Simulation summary

r2SCAN+rVV10//rev-vdW-DF2 predicts that the MoF₅ adsorbate on the Si termination of hexagonal MoSi₂(10-11) (remark: the same calculation in rev-vdW-DF2 missed its lab check; the surface itself rearranges) has an energy of adsorption (negative = exothermic) of -2.96 eV and a formation energy (reference species: Mo(s), HF(g), H₂(g)) of -3.81 eV.

HSE06-D3(BJ)//r2SCAN+rVV10 gives the reaction [C2H2N3]* + HfCp(NMe2)3 → NMe2* + [C2H2N3]Hf(C5H5)(NMe2)2 (HfCp(NMe2)3 = (cyclopentadienyl)tris(dimethylamido)hafnium) at a full inhibitor layer of 1,2,4-triazole (bound by triazole + OH* → C2H2N3* + H2O; 3.4 per nm²), less one molecule per cell, on amorphous SiO₂ film surface with an areal OH density of 4.1/nm² (in-plane cell area 1.45 nm²) (remark: not checked against measurements; one patch of a glass that a learned potential made; the by-product is still bonded; the slab has a lower form) a ΔE_rxn from separated reactants to the byproduct-bound intermediate of -0.94 eV.

ωB97M-V//ωB97X-D3(BJ) predicts that the dissociation of gas-phase WCl₃⁺ into WCl₂⁺ and Cl (remark: not checked against measurements; a ground state's spin is unsure) has a dissociation energy at 0 K of 4.19 eV.

binary-encounter-Bethe (BEB) theory on Hartree-Fock orbitals with an ωB97M-V threshold predicts that gaseous GeH2Cl2 (name: dichlorogermane) (remark: not checked against measurements) has a total cross section for ionization by electron impact at 100 eV of 9.47 Å², a total cross section for ionization by electron impact at 200 eV of 7.22 Å², a total cross section for ionization by electron impact at 500 eV of 4.09 Å² and a total cross section for ionization by electron impact at 1000 eV of 2.44 Å².

PBE0-D3(BJ)//ωB97X-D3(BJ) gives gaseous PtI3 (name: platinum triiodide) (remark: not checked against measurements; probably a little low, as the bonds to iodine come out too short) a vertical electron affinity of 3.50 eV.

r2SCAN+rVV10 predicts that a ferroelectric o-phase (Pca21) HfO₂ (001) layer between two grounded Al (111) contacts (8 cation planes thick, fcc Al strained to fit the film, abrupt single-domain model, polarization counted from cubic fluorite, planes counted from the interface that the polarization points away from) (remark: not checked against measurements; the electrode is strained by up to 7.3%) has an out-of-plane polar shift between the cation and anion sublattices at cation layer 2 of 0.29 Å, an out-of-plane polar shift between the cation and anion sublattices at cation layer 3 of 0.30 Å, an out-of-plane polar shift between the cation and anion sublattices at cation layer 4 of 0.30 Å, an out-of-plane polar shift between the cation and anion sublattices at cation layer 5 of 0.30 Å, an out-of-plane polar shift between the cation and anion sublattices at cation layer 6 of 0.30 Å and an out-of-plane polar shift between the cation and anion sublattices at cation layer 7 of 0.31 Å.

optB88-vdW//rev-vdW-DF2 gives the reaction MoO2(CH3C(O)CC(CH3)O)(acac)* → MoO2(acac)* + CH3C(O)CC(CH3)O* on Mo(110) (acac: acetylacetonate) (remark: this method puts whole depositions too far uphill; close to its periodic image, so may depend on the cell's size) a reaction energy with each species adsorbed separately of -0.82 eV.

DFT-r2SCAN predicts that NiSc₃C₄ in Immm (structure optimized with r2SCAN, axes chosen so that c > b > a) has a product of bulk resistivity and electron mean free path for current along a, with constant mean free path of 19.1 ×10⁻¹⁶ Ω m², a ρλ along the b axis at constant λ of 25.5 ×10⁻¹⁶ Ω m², a product of bulk resistivity and electron mean free path for current along c, with constant mean free path of 62.0 ×10⁻¹⁶ Ω m² and a ρ·λ (constant-MFP model, with ρ taken as 3/Tr σ) of 27.9 ×10⁻¹⁶ Ω m².

B2GP-PLYP-D3(BJ)//ωB97X-D3(BJ) gives the Nb(SH)⁺ + SH + 2e⁻ channel in electron ionization of gas-phase Nb(SH)₂ (remark: not checked against measurements) a thermochemical reaction threshold ΔE(0 K) of 10.72 eV.

r2SCAN+rVV10 predicts that the etch step COF2(g) → COF (on 1 Ga and 1 N) + F (on 1 Ga) (COF2 breaking its C-F bond) on pristine GaN(10-10) (A_cell = 0.99 nm²) (remark: charges from the smooth valence density) has a summed Bader partial charge of the atoms supplied by the gas (after reaction, before product desorption) of -0.47 e.

transition-state theory on rev-vdW-DF2//r2SCAN+rVV10 predicts that BCl3 adsorbed on p(2×2) asymmetric-dimer structure of clean Si(100) (in-plane cell area 1.18 nm²) (remark: this method missed its lab check on desorption) has an Ea(molecular desorption, 250 °C) in the Arrhenius rate law of 0.90 eV, a log10 of the rate coefficient for molecular desorption in s⁻¹ at 150 °C of 5.7, a log10 of the rate coefficient for molecular desorption in s⁻¹ at 250 °C of 7.7, a log10 of the rate coefficient for molecular desorption in s⁻¹ at 350 °C of 9.1 and a log10 of the rate coefficient for molecular desorption in s⁻¹ at 450 °C of 10.1.

ωB97X-D3(BJ) gives gaseous MoH(CO)5⁻ (singlet, anion of: pentacarbonylhydridomolybdenum) a Mo–H separation of 1.816 Å, a minimum center–ligand bond length r(Mo–C) of 1.991 Å, a longest Mo–C distance from the central atom to a ligand of 2.030 Å, a smallest C–Mo–C bond angle of 90 deg, a max. bond angle C-Mo-C of 171 deg and a smallest C–Mo–H bond angle of 85 deg.

ωB97M-V//ωB97X-D3(BJ) gives gaseous SnMe3(OH) (name: hydroxotrimethyltin) (remark: not checked against measurements) a vertical ionization potential of 9.67 eV and an ionization energy (adiabatic) of 8.85 eV.

rev-vdW-DF2 predicts that a 5-layer stack of BN in Ab Bc Ca Ac Cb stacking (anion positions in capital letters, lowest atomic plane first) (remark: not checked against measurements) has a V_2 − V_1 (mean electrostatic potential at each layer's atoms, layers numbered from the bottom) of 162.9 mV, a V_3 − V_2 (mean electrostatic potential at each layer's atoms, layers numbered from the bottom) of 141.0 mV, a V_4 − V_3 (mean electrostatic potential at each layer's atoms, layers numbered from the bottom) of 5.1 mV and a V_5 − V_4 (mean electrostatic potential at each layer's atoms, layers numbered from the bottom) of 105.0 mV.

ωB97M-V/C-PCM//B3LYP-D4 predicts that the oxidation of the Ge–H bond in the SiGe cluster model Ge(SiH₃)(OH)₂–H by HO₂⁻ in water (one-step oxidation, [etchant] = 1 M, 3 extra explicit H2O) (remark: this method missed its lab check; probably too high, as this functional overestimates saddles with a long O-O bond; ωB97M-V's barriers for Ge and SiGe are far above those from measured etch rates) has an overall free-energy barrier ΔG‡ (25 °C, largest climb from the reactants or any earlier minimum) of 94.3 kJ mol⁻¹ and a log10 of the Eyring rate constant per bond (s⁻¹) at 25 °C and 1 M etchant of -3.7.

HSE06-D3(BJ)//r2SCAN+rVV10 predicts that the reaction O-H* + HfCp2Me2 → O-Hf(C5H5)2Me* + CH4 (HfCp2Me2 = bis(cyclopentadienyl)dimethylhafnium) at a full inhibitor layer of acetylacetone (enol) (bound by Hacac + OH* → C5H7O2* + H2O; 3.3 per nm²) on amorphous HfO₂ film surface with an areal OH density of 6.7/nm² (in-plane cell area 1.19 nm²) (remark: not checked against measurements; a surface atom is drawn up, over an unknown barrier; one patch of a glass that a learned potential made) has a ΔE, separated reactants → separated products of -0.21 eV.